DFT results

HSE06+D3(BJ) predicts that AlGeS<sub>3</sub> (space group P-31m) (lattice parameters set to InGeS<sub>3</sub> values) has a calculated bandgap of 2.10 eV.
PBEsol predicts that MgFeCu<sub>2</sub>N (space group P4/mmm) has an average DOS within approximately ±0.4 eV of the Fermi level of 0.524 states/eV per atom.
HSE06+D3 gives C<sub>34</sub>H<sub>44</sub> (space group P-1) (at p = 1.5 GPa) a calculated bandgap of 2.11 eV.
r²SCAN-L gives In<sub>3</sub>SiSn<sub>4</sub> (space group Cmmm) (remark: doubtful: the k-mesh, or the interpolation on it, may be too coarse) an average DOS within approximately ±0.2 eV of the Fermi level of 0.448 states/eV per atom.
HSE06 predicts that KNbO<sub>3</sub> (space group Amm2) (at p = 5 GPa) (remark: doubtful) has a hole conductivity effective mass (directional harmonic mean) of 1.524 m_0.
HSE06+D3 gives 4H-SnS<sub>2</sub> (ε_[11-20] = +2%, uniaxial) a photon energy at which the absorption coefficient reaches 10 μm⁻¹ of 3.623 eV, a R(589 nm) of 20.53 %, an index of refraction n for 589 nm light of 2.657, an imaginary refractive index (589 nm) of 0.000, an index of refraction n for 193 nm light of 2.828 and an imaginary refractive index (193 nm) of 1.994. Experimentally, unstrained SnS2 (P-3m1) has a refractive index of 2.16 (along c).
r2SCAN gives CsLuCl2Br2 (space group R3m) (at 1 GPa) a dilatation ΔV/V of -3.657 %.
r²SCAN+rVV10 predicts that AgSnGaF<sub>6</sub> (space group P3) (biaxial ε<sub>∥</sub> = -0.75%, (0001) plane) has a lattice constant a of 5.519 Å, a cell parameter along the c axis of 4.384 Å, a calculated density of 5.891 g/cc, an average nearest-neighbor distance of 2.023 Å, a shortest Sn nearest-neighbour distance of 2.400 Å and a longest Sn bond length in the first coordination shell of 2.460 Å.
r2SCAN gives Co<sub>4</sub>CdIn<sub>3</sub> (space group P4/mmm) a C<sub>33</sub> of 213.7 GPa, a C<sub>44</sub> of 95.77 GPa, a Poisson's ratio (Hill) of 0.291, a polycrystalline longitudinal elastic wave velocity v<sub>l</sub> of 4.996 km/s, a shear sound speed (polycrystalline) of 2.712 km/s and a θ<sub>D</sub> from elastic constants of 368.3 K.
HSE06 predicts that Li<sub>2</sub>CuTaSe<sub>2</sub>S<sub>2</sub> (space group Fmm2) has a calculated bandgap of 1.99 eV.
PET-MAD-S 1.6 (machine-learned potential) gives PdSn<sub>4</sub> (space group Ccce) (+3% strain along [100], no Poisson relaxation) an E(ε) − E(0) of 5.430 meV/atom and a uniaxial stress (tension positive) of 2.340 GPa.
MS2 gives CdGeAl<sub>2</sub>O<sub>5</sub> (space group P3m1) (remark: doubtful: it includes the strain energy of another functional's geometry) an E<sub>f</sub> of -1.84 eV per atom.